{"compound": "Al6 As3 Ga1 N4", "space_group": "R3m, rhombohedral", "method": "PET-MAD-S 1.6 (machine-learned potential)", "formation energy [eV/atom]": -0.6}
{"compound": "Zr2Pt2Se5Te3", "space_group": "P3m1", "method": "r2SCAN+D3(BJ)", "remark": "doubtful: it includes the strain energy of another functional's geometry", "formation energy [eV/atom]": -0.9}
{"compound": "Co1 Fe2 Ni2 Pt1", "space_group": "P4mm, tetragonal", "method": "DFT (r2SCAN)", "formation energy [eV/atom]": -0.1}
{"compound": "Mn3 V5", "space_group": "P4/mmm, tetragonal", "method": "DFT (r2SCAN)", "remark": "doubtful: it includes the strain energy of another functional's geometry", "formation energy [eV/atom]": -0.1}
{"compound": "Ba1 O8 Sc4 Sr1", "space_group": "P1, triclinic", "method": "hybrid DFT (HSE06)", "remark": "doubtful: it includes the strain energy of another functional's geometry", "formation energy [eV/atom]": -3.3}
{"compound": "O5 Sc2 Sr2", "space_group": "P4/mmm, tetragonal", "method": "DFT (PBEsol)", "formation energy [eV/atom]": -3.2}
{"compound": "Bi1 Zr1", "space_group": "P2_13, cubic", "method": "hybrid DFT (HSE06)", "formation energy [eV/atom]": -0.5}
{"compound": "In1 Pb1 Pt1", "space_group": "P4/nmm, tetragonal", "method": "RPA@r2SCAN", "formation energy [eV/atom]": -0.4}
{"compound": "Al10 Cu2 Nb1 Ta1 Ti2", "space_group": "I4/mmm, tetragonal", "method": "hybrid DFT (HSE06)", "formation energy [eV/atom]": -0.3}
{"compound": "C2 Cr1 N2 W3", "space_group": "P3m1, trigonal", "method": "DFT (LDA)", "remark": "doubtful: it includes the strain energy of another functional's geometry", "formation energy [eV/atom]": -0.4}
{"compound": "Co1 Fe9 Pt2", "space_group": "C2/m, monoclinic", "method": "DFT (PBEsol)", "formation energy [eV/atom]": 0.0}
{"compound": "Al4 Cu2 Mo1 Nb1", "space_group": "C2, monoclinic", "method": "hybrid DFT (HSE06)", "formation energy [eV/atom]": -0.2}